Simulation summary

PBEsol, harmonic run on fluorite-type magnesium hydride finished: minimum PBEsol ω_opt at Γ (< 0 if imaginary) = 710 cm^-1, highest zone-centre vibrational frequency in PBEsol neglecting LO–TO splitting = 1125 cm^-1, min ωph(q) over cell-doubling q (PBEsol, < 0 if imaginary) = -1204 cm^-1, PBEsol frequency of the most unstable phonon mode (negative, or 0 if no mode is unstable) = -1204 cm^-1, maximum lattice vibrational frequency at the PBEsol level = 1273 cm^-1
r2SCAN run on KZn(BH4)3 (R3) finished: q_Bader(H) = -0.61 e
r2SCAN run on GaPtZr (Pnma, orthorhombic) finished: shear modulus of elasticity = 59 GPa, E-modulus = 159 GPa
r²SCAN+U run on Cl6MnZr2 (C2/m, monoclinic) finished: ΔHf = -1.81 eV per atom